First-principles data

the gas-phase dissociative electron attachment e⁻ + AlH2(OtBu) → AlH(OtBu) + H⁻ was studied in PBE0-D3(BJ)//ωB97X-D3(BJ) (remark: not checked against measurements), where its thermochemical threshold E_th(0 K) equals 2.77 eV.